HSE06 run on TaCo2In in Fm-3m finished: N(E) within ~0.2 eV of E_F = 0.302 states/eV per atom, electron spin polarization in an energy window around E_F = -35.28 %, shear modulus (VRH average) = 100.1 GPa, isotropic Young's modulus in the Voigt–Reuss–Hill (VRH) scheme = 247.2 GPa, C11 = 244.9 GPa, C12 = 110.9 GPa
SOGGA run on IrPdCuGa in F-43m, +2% biaxial strain in the (001) plane, other dimensions held finished: N(E) within ~0.2 eV of E_F = 0.371 states/eV per atom, Fermi velocity averaged over the Fermi surface = 5.427 10⁵ m/s, energy difference ΔE with respect to the unstrained lattice = 14.50 meV atom⁻¹, mean biaxial stress (tension positive) = 8.627 GPa